Compound & Symmetry & Theory & Directionally averaged hole effective mass (harmonic mean) [m0] \\
\hline
Rb2CO3 & P63/mcm, hexagonal & r2SCAN & 2.951 \\